Formula	Symmetry	System	Functional	Result
Ti2Ta4Nb	P-1	neutral Ta-on-Nb antisite, 35-atom cell, from the pure elements	PET-MAD-S 1.6 (machine-learned potential)	formation energy 0.04 eV
Sc<sub>2</sub>AsSe	-	(11-20) slab, ≈10-Å-thick layer, film plane {110} in the underlying cubic frame, outermost Sc exchanged for Sm	PBEsol	electronic density of states near the Fermi level (within about 0.2 eV) 2.218 states/eV per atom; spin polarization ratio near the Fermi energy 90.38 %; highest spin moment of any atom 5.554 μB